DFT results

When a CsAgO(110) slab (space group I4/mmm) (terminated by 2 Cs, with AgO$_{2}$ beneath) is calculated with r²SCAN+rVV10, the γ$_{surf}$ is 0.31 J m-2. We ran r2SCAN on the (010) surface of nisbite (NiSb$_{2}$) (Sb-terminated, with Ni beneath) and found that its workfunction is 4.63 eV.